Computed values

At the r²SCAN+rVV10 level, BiCuOS in P4/nmm shows a bulk modulus of 101 GPa.
At the DFT-r2SCAN level, the protactinium germanide PaGe2 in Cmmm shows a calculated band gap of 0.0 eV.